Simulation summary

Q: What does DFT (PBEsol) give for N at the O position (NO) (site 1 of 3) in rubidium molybdate (space group C2/m, No. 12) (1 in every 16 substituted) (remark: doubtful: it relaxed to a cell whose proportions differ from the given one's by over 8%)?
A: The net spin moment of the cell is 1 μB and the largest spin moment on one atom is 0.493 μB.